DFT results

rhombohedral InCoF6 in R-3, No. 148 | rMS-RPBEl (remark: doubtful: the average over energy may be far from the value at the Fermi level itself, and can even change the other way) | electronic DOS in a window of about ±0.2 eV centered on the Fermi energy: 0.642 states/eV per atom
tetragonal NpRh2Ge2 in I4/mmm, No. 139, +1.5% equibiaxial strain in (110) | r2SCAN-L | electronic DOS in a window of about ±0.2 eV centered on the Fermi energy: 0.648 states/eV per atom | spin polarization near the Fermi level: 29.10 % | highest spin magnetic moment among all atomic sites: 3.861 μ_B
trigonal Zr4Nb5 in P-3m1, No. 164, using the Ta4Nb5 cell parameters | r2SCAN+SOC | electronic DOS in a window of about ±0.2 eV centered on the Fermi energy: 1.618 states/eV per atom
MgMn2Rh3 in P4/mmm | r2SCAN+SOC | electronic DOS in a window of about ±0.2 eV centered on the Fermi energy: 0.922 states/eV per atom | highest spin magnetic moment among all atomic sites: 3.748 μ_B | maximum magnitude of the site-projected orbital moment: 0.018 μ_B